Calculated properties

- monoclinic Hf2S3O in P2_1, (100) biaxial strain, ε = -0.8%: PET-MAD-S 1.6 (machine-learned potential) E_strain 1.136 meV atom⁻¹, mean in-plane stress (negative in compression) -1.230 GPa
- orthorhombic Nb2CuAl in Pmmm, (001) biaxial strain, ε = +0.5%: PET-OMat-S (machine-learned potential) E_strain 0.678 meV atom⁻¹, mean in-plane stress (negative in compression) 1.163 GPa
- defect chalcopyrite mercury thiogallate in I-4, -1% strain applied along the [001] axis: GGA-PBE E_strain 0.259 meV atom⁻¹, uniaxial stress (+ tensile, − compressive) -0.308 GPa
- spinel zinc thioaluminate, +1.6% strain applied along the [110] axis: PET-OMat-S (machine-learned potential) E_strain 1.627 meV atom⁻¹, uniaxial stress (+ tensile, − compressive) 1.831 GPa
- rhombohedral zinc tin nitride in R3m, (0001) biaxial strain, ε = +1%: PET-OMAD-S (machine-learned potential) E_strain 2.504 meV atom⁻¹, mean in-plane stress (negative in compression) 2.954 GPa
- Hf4ZnSn in C2/m, -1.5% biaxial strain in the (001) plane: PET-OMat-S (machine-learned potential) E_strain 5.178 meV atom⁻¹, mean in-plane stress (negative in compression) -2.459 GPa
- trigonal Cd2Zn6S7Se in P3m1, +1.6% (0001) biaxial strain, out-of-plane dimension fixed: Stillinger-Weber (force field) E_strain 6.485 meV atom⁻¹, mean in-plane stress (negative in compression) 2.989 GPa
- rhombohedral Zn2AsI in R3m, (0001) biaxial strain, ε = +2%: WC E_strain 7.391 meV atom⁻¹, mean in-plane stress (negative in compression) 2.135 GPa
- InAl5P6 in Cm, -3% uniaxial strain along [010], other dimensions held: GFN1-xTB (tight binding) E_strain 7.807 meV atom⁻¹, uniaxial stress (+ tensile, − compressive) -3.849 GPa
- orthorhombic K2TaNbO6 in Pmm2, +2.4% shear, axes [001] and [100]: PET-OMAD-S (machine-learned potential) (remark: doubtful: the cells may differ in a second way, such as a distortion that only some of them made, so their differences needn't come from the stated change) E_strain 1.547 meV atom⁻¹, τ 2.009 GPa
- monoclinic W3MoS4Se4 in Cm, (100) biaxial strain, ε = +1.6%: SevenNet-l3i5+D3(BJ) (machine-learned potential) E_strain 10.46 meV atom⁻¹, mean in-plane stress (negative in compression) 2.929 GPa
- rhombohedral Zr2Ti4NbN7 in R-3m, (0001) biaxial strain, ε = +1%: PET-OMAD-S (machine-learned potential) E_strain 2.206 meV atom⁻¹, mean in-plane stress (negative in compression) 3.442 GPa